| Compound | Space group | Method | Remark | Average volume per atom [Å³/atom] |
|---|---|---|---|---|
| GaMn₂ZrHf₃Sb₂ | Amm2, No. 38 | PBEsol | not the ground state | 19.8 |
| CsIF₆ | R3̄, No. 148 | r2SCAN | - | 18.9 |
| Ti2MnSe3S3 | Cm | rVV10 | - | 20.6 |
| cesium lanthanum bismuth selenide Cs₂LaBiSe₄ | P2/m, No. 10 | LAK | - | 36.7 |